Compound  Case  Method  Remark  Result
reaction CH2NC(CH3)NC* + O* → CHNC(CH3)NC* + OH* on the Ru(10-15) surface  -  rev-vdW-DF2  -  TS C···H distance (bond cleavage) 1.43 Å; H···O distance in the TS geometry (bond making) 1.30 Å; magnitude of the TS imaginary frequency with the slab atoms held fixed 1557 cm⁻¹; net Bader charge of the adsorbate at the transition state -1.72 e; zero-point energy correction to the forward activation energy -0.14 eV
amorphous InGaZnO4 (cooled at 3 K/ps)  O atom (neighbours Ga at 1.81 Å (which has 4 O), Zn at 1.89 Å (3 O), Zn at 1.97 Å (4 O); 2.97 Å from the defect) at an O vacancy holding one H (charge +1; as H on metal; the missing O was bonded to 2 Ga and 2 Zn; nearest metals Zn at 1.6 Å, Zn at 2.2 Å, Ga at 2.3 Å, Ga at 2.6 Å and Ga at 3.5 Å)  LAK ΔSCF on r2SCAN geometries  not checked against measurements; a learned potential made the glass; without the cell's charged background, about 0.2 eV higher per unit of positive charge  O 1s binding energy relative to the average for oxygen in the defect-free film -0.57 eV